DFT-HSE06 predicts that Cu3RuY4 (P4/mmm) has a density of electronic states g(E) within roughly 0.2 eV on either side of the Fermi level of 0.589 states/eV per atom.